Relaxed structures from a DFT study of H2 adsorbed on Mo(321) precovered with 2.4 (Cp) per nm²

They can include metastable forms and reference structures, such as a clean host or a free molecule. Learned potentials proposed many of the starting structures, and made any amorphous part.

A slab (C20H22Mo99), relaxed in rev-vdW-DF2 with the first 45 atoms held:
141
Lattice="13.6343 0 0 -5.9991 12.2436 0 0 0 27.5" pbc="T T F"
Mo 0 0 6
Mo 2.363 1.36 6
Mo 4.727 2.721 6
Mo 7.09 4.081 6
Mo 9.453 5.442 6
Mo -1.818 6.802 6
Mo 0.545 8.162 6
Mo 2.909 9.523 6
Mo 5.272 10.883 6
Mo 9.271 0.291 6.841
Mo 11.635 1.652 6.841
Mo 0.364 3.012 6.841
Mo 2.727 4.373 6.841
Mo 5.09 5.733 6.841
Mo 7.453 7.093 6.841
Mo -3.818 8.454 6.841
Mo -1.454 9.814 6.841
Mo 0.909 11.175 6.841
Mo 4.908 0.583 7.683
Mo 7.272 1.943 7.683
Mo 9.635 3.304 7.683
Mo -1.636 4.664 7.683
Mo 0.727 6.025 7.683
Mo 3.09 7.385 7.683
Mo 5.454 8.745 7.683
Mo 7.817 10.106 7.683
Mo -3.454 11.466 7.683
Mo 0.545 0.875 8.525
Mo 2.909 2.235 8.525
Mo 5.272 3.595 8.525
Mo 7.635 4.956 8.525
Mo 9.998 6.316 8.525
Mo -1.272 7.677 8.525
Mo 1.091 9.037 8.525
Mo 3.454 10.397 8.525
Mo 5.817 11.758 8.525
Mo 9.817 1.166 9.366
Mo 12.18 2.526 9.366
Mo 0.909 3.887 9.366
Mo 3.272 5.247 9.366
Mo 5.636 6.608 9.366
Mo 7.999 7.968 9.366
Mo -3.272 9.328 9.366
Mo -0.909 10.689 9.366
Mo 1.454 12.049 9.366
Mo 3.087 0.122 10.22
Mo 5.461 1.475 10.226
Mo 7.818 2.829 10.225
Mo 10.182 4.197 10.216
Mo -1.094 5.563 10.22
Mo 1.272 6.918 10.231
Mo 3.635 8.276 10.225
Mo 5.996 9.636 10.218
Mo -5.272 11.007 10.206
Mo 8.208 5.844 11.033
Mo 4.014 11.294 11.033
Mo 12.387 0.411 11.065
Mo 1.108 1.78 11.081
Mo 3.483 3.142 11.064
Mo 5.846 4.502 11.066
Mo -3.065 7.217 11.071
Mo -0.719 8.583 11.085
Mo 1.665 9.941 11.072
Mo 7.989 0.678 11.924
Mo 10.362 2.048 11.865
Mo -0.916 3.421 11.893
Mo 1.455 4.783 11.882
Mo 3.797 6.139 11.919
Mo 6.195 7.484 11.863
Mo 8.542 8.854 11.864
Mo -2.747 10.223 11.867
Mo -0.371 11.582 11.885
Mo 6.569 10.484 12.727
Mo 3.686 0.972 12.761
Mo 6.035 2.331 12.773
Mo 8.384 3.711 12.767
Mo 10.739 5.053 12.751
Mo -0.515 6.418 12.783
Mo 1.812 7.784 12.764
Mo 4.219 9.137 12.769
Mo -4.731 11.875 12.79
Mo 1.634 2.658 13.445
Mo 3.977 3.972 13.449
Mo 2.139 10.773 13.446
Mo 6.32 5.343 13.457
Mo 8.702 6.745 13.523
Mo -0.209 9.473 13.456
Mo 4.541 12.173 13.52
Mo 12.873 1.235 13.57
Mo -2.598 8.055 13.567
Mo -0.346 4.272 14.213
Mo 4.434 6.994 14.231
Mo -2.185 11.091 14.198
Mo 8.608 1.507 14.302
Mo 10.918 2.942 14.281
Mo 6.766 8.279 14.315
Mo -4.553 9.752 14.291
Mo 6.142 0.186 14.494
Mo 1.965 5.595 14.462
C 11.756 0.27 15.562
C 9.854 7.092 15.597
C 10.277 0.344 15.795
C 8.37 7.162 15.803
H 6.293 11.599 15.826
C 12.317 1.586 15.916
H 10.387 6.176 15.865
H 4.436 2.187 15.98
C -3.23 8.408 15.956
H 1.449 8.115 16.096
C 5.115 1.372 16.213
H -0.278 1.713 16.231
C 9.994 1.75 16.231
C 8.073 8.568 16.233
H 7.885 6.32 16.307
C 3.028 6.516 16.281
C 1.696 7.069 16.262
H -2.193 8.552 16.272
H 3.825 11.739 16.319
C -1.263 12.229 16.33
C 11.262 2.442 16.414
H 3.962 7.112 16.413
C -4.294 9.264 16.431
H -2.307 11.878 16.433
C 6.512 1.47 16.464
H 7.066 2.408 16.51
C 0.78 6.005 16.488
C 2.914 5.105 16.559
H -0.304 6.106 16.555
H 3.746 4.423 16.718
C 1.529 4.797 16.675
C -0.083 11.491 16.693
C 7.002 0.153 16.763
H 9.166 2.006 16.899
H 1.114 3.82 16.918
H 7.213 8.81 16.872
H -0.035 10.422 16.89
H 11.41 3.287 17.088
H -4.158 10.123 17.089
H 2.014 12.135 17.057
H 6.512 5.07 18.554
H 6.309 4.434 18.899

A slab (C20H20Mo99), relaxed in rev-vdW-DF2 with the first 45 atoms held:
139
Lattice="13.6343 0 0 -5.9991 12.2436 0 0 0 25" pbc="T T F"
Mo 0 0 6
Mo 2.363 1.36 6
Mo 4.727 2.721 6
Mo 7.09 4.081 6
Mo 9.453 5.442 6
Mo -1.818 6.802 6
Mo 0.545 8.162 6
Mo 2.909 9.523 6
Mo 5.272 10.883 6
Mo 9.271 0.291 6.841
Mo 11.635 1.652 6.841
Mo 0.364 3.012 6.841
Mo 2.727 4.373 6.841
Mo 5.09 5.733 6.841
Mo 7.453 7.093 6.841
Mo -3.818 8.454 6.841
Mo -1.454 9.814 6.841
Mo 0.909 11.175 6.841
Mo 4.908 0.583 7.683
Mo 7.272 1.943 7.683
Mo 9.635 3.304 7.683
Mo -1.636 4.664 7.683
Mo 0.727 6.025 7.683
Mo 3.09 7.385 7.683
Mo 5.454 8.745 7.683
Mo 7.817 10.106 7.683
Mo -3.454 11.466 7.683
Mo 0.545 0.875 8.525
Mo 2.909 2.235 8.525
Mo 5.272 3.595 8.525
Mo 7.635 4.956 8.525
Mo 9.998 6.316 8.525
Mo -1.272 7.677 8.525
Mo 1.091 9.037 8.525
Mo 3.454 10.397 8.525
Mo 5.817 11.758 8.525
Mo 9.817 1.166 9.366
Mo 12.18 2.526 9.366
Mo 0.909 3.887 9.366
Mo 3.272 5.247 9.366
Mo 5.636 6.608 9.366
Mo 7.999 7.968 9.366
Mo -3.272 9.328 9.366
Mo -0.909 10.689 9.366
Mo 1.454 12.049 9.366
Mo 3.095 0.111 10.235
Mo 5.453 1.478 10.216
Mo 7.815 2.842 10.222
Mo 10.186 4.199 10.225
Mo -1.091 5.555 10.223
Mo 1.273 6.918 10.209
Mo 3.637 8.279 10.215
Mo 6.007 9.638 10.225
Mo -5.264 11 10.229
Mo 1.11 1.776 11.04
Mo 12.401 0.419 11.074
Mo 3.476 3.132 11.066
Mo 5.828 4.497 11.079
Mo 8.206 5.859 11.066
Mo -3.062 7.227 11.066
Mo -0.691 8.58 11.07
Mo 1.671 9.942 11.06
Mo 4.029 11.31 11.063
Mo 7.99 0.691 11.855
Mo 10.35 2.058 11.89
Mo -0.923 3.398 11.921
Mo 1.449 4.773 11.867
Mo 3.802 6.134 11.883
Mo 6.18 7.498 11.883
Mo 8.523 8.851 11.916
Mo -2.719 10.213 11.901
Mo -0.373 11.577 11.927
Mo 3.639 0.971 12.737
Mo 6.002 2.336 12.783
Mo 8.4 3.686 12.756
Mo 10.749 5.054 12.765
Mo -0.525 6.408 12.768
Mo 1.837 7.779 12.774
Mo 4.235 9.134 12.763
Mo 6.544 10.505 12.758
Mo -4.68 11.857 12.78
Mo 12.861 1.25 13.447
Mo 8.707 6.68 13.441
Mo 2.167 10.774 13.437
Mo 1.625 2.668 13.518
Mo 6.353 5.374 13.451
Mo -2.564 8.071 13.456
Mo -0.202 9.381 13.464
Mo 4.521 12.18 13.456
Mo 3.964 3.97 13.562
Mo 6.214 0.162 14.238
Mo 8.523 1.509 14.22
Mo 4.382 6.997 14.21
Mo -4.54 9.688 14.214
Mo -0.329 4.235 14.305
Mo 1.99 5.684 14.289
Mo 10.853 2.898 14.481
Mo 6.691 8.313 14.461
Mo -2.143 10.976 14.491
C 2.843 3.047 15.547
H 3.382 2.146 15.828
C 1.362 3.098 15.787
C 3.39 4.368 15.917
H 9.186 4.944 15.958
H 5.282 10.409 16.098
C 9.844 4.11 16.189
C 1.064 4.499 16.232
H 4.426 4.505 16.238
H 0.923 2.249 16.324
C 9.433 2.734 16.312
C 5.924 9.547 16.257
C 7.354 9.559 16.344
C 4.587 0.032 16.379
H 4.971 1.057 16.399
H 8.384 2.397 16.414
C 11.245 4.176 16.442
C 2.324 5.202 16.421
C 5.481 8.194 16.444
H 7.955 10.475 16.366
H 0.484 11.044 16.384
C -0.611 11.09 16.372
H -1.818 5.104 16.492
C -1.479 9.963 16.52
C -2.781 11.88 16.545
H 2.367 0.306 16.625
H 4.439 7.892 16.606
C 7.793 8.216 16.61
H -1.158 8.927 16.6
C 10.596 1.97 16.681
C 11.703 2.85 16.749
C 6.646 7.382 16.665
C -2.816 10.453 16.667
H 8.817 7.884 16.771
H 10.614 0.902 16.883
H 0.236 4.738 16.906
H 6.651 6.311 16.854
H -0.926 2.566 17.043
H -3.665 9.857 16.988
H 2.459 6.055 17.088
